Simulation summary

ordered Hf₀.₇₅Zr₀.₂₅Si₂ (space group Cm) by PET-OMAD-S (machine-learned potential) → polycrystalline shear wave velocity 3.525 km/s, Debye temperature Θ_D from the average sound velocity 460.5 K
Ag₅CuO₈Zn (space group Immm) by MACE-MPA-0 (machine-learned potential) → polycrystalline shear wave velocity 1.733 km/s, Debye temperature Θ_D from the average sound velocity 234.8 K